First-principles data

Crystal	Symmetry	Functional	Remark	Top optical phonon [cm-1]
Au2AsSe	R-3m	PET-MAD-S 1.6 (machine-learned potential)	without LO-TO splitting	159